Calculated properties

Within LDA, ordered In0.4Ga0.4Al0.2P(11-20) (R3m, #160) (t_film = 6.0 Å) is found to have an ionization potential of 5.6 eV.
Ag1 Cs2 F6 Y1(110) (Fm-3m, #225) (t_film = 10.0 Å) was studied in PBE, where its ionization potential equals 5.9 eV.
Within LDA, C1 Ge2 Si2 Sn1(010) (Cm, #8) (t_film = 7.4 Å) is found to have an ionization potential of 4.7 eV.
hexagonal ZnS(10-10) (t_film = 13.3 Å) was studied in LDA, where its ionization potential equals 6.3 eV. In the lab, ZnS (phase not stated) shows an ionisation energy of 7.5 eV (photothreshold).
Within HSE06, Bi1 Ge2 Sb1 Te5(010) (Cm, #8) (t_film = 12.3 Å) (remark: doubtful: the step to a band edge, which was taken from another method's bands, may not hold here) is found to have an ionization potential of 5.1 eV.
Within PBEsol, hexagonal ZnTe(10-10) (P6_3mc, #186) (t_film = 11.1 Å) is found to have an ionization potential of 5.2 eV. Measurements on ZnTe (cubic) find an ionisation energy of 5.76 eV (298 K, photoelectric threshold).
The (001) facet of open-framework Si (Si24) (film thickness: 6.4 Å, termination: H) was studied in PBE, where its ionization potential equals 4.5 eV.
Within r²SCAN, Se2 Sn1(001) (Fd-3m, #227) (t_film = 5.5 Å) is found to have an ionization potential of 5.8 eV.